Simulation summary

crystal	system	method	remark	E(adsorbed products) − E(separated reactants) [eV]
amorphous Si3N4 film surface with NH2 and NH site densities of 4.3 and 4.3 nm⁻², respectively	reaction MoO2Br2 → MoO2Br2* (in which the surface's Si-N bond parts) at a full inhibitor layer of acetylacetone (enol) (bound by Hacac + NH2* → C5H7O2* + NH3; 3.4 per nm²), less one molecule per cell,, surface cell area 1.16 nm²	rev-vdW-DF2//r²SCAN+rVV10	not checked against measurements; its edge-sharing tetrahedra may be unusually reactive; one patch of a glass that a learned potential made; the slab has a lower form	-0.79